Simulation summary

- Ca3 F10 Rb4 (space group I4/mmm, tetragonal): DFT-r2SCAN electron DOS mass m_de 0.61 m0, N_c at 300 K 1.2e+19 cm⁻³, energy separation to the next conduction band 0.48 eV, effective hole mass 15 m0, valence band DOS mass 15 m0, effective DOS N_v (T = 300 K) 1.5e+21 cm⁻³
- Au1 Fr2 I7 (space group I4/mmm, tetragonal): r2SCAN+rVV10 Fr-site V_zz -0.116 ×10²¹ V/m², Fr-site field-gradient asymmetry parameter 0.00